{"compound": "TaMo2C2", "space_group": "C2/m", "method": "r2SCAN meta-GGA", "bulk modulus B0 [GPa]": 300}
{"compound": "Ba2SrGe6", "space_group": "Immm", "method": "PET-OMat-S (machine-learned potential)", "bulk modulus B0 [GPa]": 31}
{"compound": "BaZn2Sb2", "space_group": "P-3m1", "method": "PET-OMAD-S (machine-learned potential)", "bulk modulus B0 [GPa]": 46}
{"compound": "Y3Ga2Ge2", "space_group": "C2/m", "method": "PET-OMat-S (machine-learned potential)", "bulk modulus B0 [GPa]": 72}
{"compound": "MgHgPbSiP4", "space_group": "I-4", "method": "r2SCAN meta-GGA", "bulk modulus B0 [GPa]": 66}
{"compound": "VNi12Sb3", "space_group": "P4/mmm", "method": "MACE-MPA-0 (machine-learned potential)", "bulk modulus B0 [GPa]": 169}
{"compound": "SrAu2SnSe4", "space_group": "I222", "method": "PET-OMat-S (machine-learned potential)", "bulk modulus B0 [GPa]": 22}
{"compound": "Fe2Pd3Au", "space_group": "P4/mmm", "method": "EAM (force field)", "bulk modulus B0 [GPa]": 171}
{"compound": "Au2Ag3", "space_group": "R-3m", "method": "DFT (PBEsol)", "bulk modulus B0 [GPa]": 141}
{"compound": "Sc2ZnAl", "space_group": "P4/mmm", "method": "PET-MAD-S 1.6 (machine-learned potential)", "bulk modulus B0 [GPa]": 74}
{"compound": "Sc5In2Al", "space_group": "I4/mmm", "method": "DFT (PBEsol)", "bulk modulus B0 [GPa]": 70}
{"compound": "calcium metaniobate", "space_group": "C2/m", "method": "MACE-MPA-0 (machine-learned potential)", "bulk modulus B0 [GPa]": 90}